First-principles data

At the r²SCAN level, orthorhombic Cu2MgSc2 (Cmmm) shows an E_f of -0.20 eV per atom.

At the r2SCAN+rVV10 level, monoclinic VCr3Cl2F6 (C2/m) shows an E_f of -2.35 eV per atom.

At the r2SCAN+D4 level, triclinic CON2S2 (P-1) shows an E_f of 0.03 eV per atom.

According to GGA-PBE, L10 martensite GaFeNi2 has an E_f of -0.22 eV per atom.

According to r²SCAN, Rb4RhO4 (I4/m) has an E_f of -1.27 eV per atom.

At the r2SCAN+rVV10 level, rhombohedral AlO(OH) (aluminium oxide hydroxide) (R3m) (NSP calculation) shows an E_f of -2.52 eV per atom. In the lab, AlO(OH) (boehmite, Cmcm) shows a formation enthalpy of -987.4 kJ/mol (298 K).

At the r²SCAN level, suredaite (SnPbS3) shows an E_f of -0.57 eV per atom.

At the r²SCAN level, orthorhombic Ga2Ru3W (Cmcm) (NSP calculation) shows an E_f of -0.31 eV per atom.

According to r²SCAN, Nb7Si2O11 (P-3m1) has an E_f of -2.37 eV per atom.

At the r²SCAN level, V2Ni3 (Immm) shows an E_f of -0.19 eV per atom.

At the r²SCAN level, trigonal NiScAs2 (P-3m1) shows an E_f of -0.79 eV per atom.

At the r2SCAN+rVV10 level, monoclinic Mn2Lu2Se5 (C2/m) shows an E_f of -1.54 eV per atom.